We ran PBE on SnZrMg<sub>2</sub>O<sub>6</sub> (P4/mmm) (remark: doubtful) and found that its harmonic average of the effective mass of holes over crystal directions is 1.670 m_e.